Calculated properties

| Crystal | Symmetry | Case | Functional | Result | expt. |
|---|---|---|---|---|---|
| rubidium perrhenate | I41/a | - | HSE06 | theoretical largest energy gap near the Fermi level 6.001 eV; theoretical HOMO-LUMO gap 6.001 eV | - |
| cadmium diarsenide | I4122 | substitutional aluminum impurity at the arsenic site (AlAs), 1 in 16 | r2SCAN+D3(BJ) | theoretical largest energy gap near the Fermi level 0.210 eV; theoretical HOMO-LUMO gap 0.000 eV | undoped CdAs2 (I4122): band gap 1.0 eV (approximate value, crystalline) |
| YZrAs | I4/mmm | neutral Zr vacancy, 30-atom cell, from the pure elements | PBEsol | E_f 0.91 eV | - |
| Zn2SnSi2O8 | C2/m | neutral silicon vacancy defect (VSi), 26-atom cell | HSE06 | total spin magnetic moment of the cell 4 μ_B; highest spin moment of any atom 0.851 μ_B | - |
| Zn4SSeTe2 | I-4 | Sb substituting for Se, 1 in 4 | r2SCAN | cell parameter a 5.809 Å; lattice parameter c 11.82 Å; avg. dopant–NN distance (4 neighbors) 2.589 Å; relative change in volume per atom 1.304 % | - |
| CaCo5 | P6/mmm | Ta substituting for Ca, 1 in 6 | r2SCAN | cell parameter a 4.951 Å; lattice parameter c 3.883 Å; avg. dopant–NN distance (18 neighbors) 2.966 Å; relative change in volume per atom -2.318 % | - |
| Pb7SSe2Te4 | P1 | - | HSE06 | theoretical largest energy gap near the Fermi level 0.753 eV; theoretical HOMO-LUMO gap 0.753 eV | - |
| NbCu2 | I4/mmm | - | PBEsol | DOS within ~0.2 eV of E_F 0.710 states/eV per atom; mean Fermi velocity ⟨v_F⟩ 5.691 10⁵ m/s; Voigt–Reuss–Hill shear modulus 58.81 GPa; polycrystalline Young's modulus (Hill) 158.7 GPa; stiffness matrix element C11 231.6 GPa; stiffness matrix element C12 143.9 GPa | - |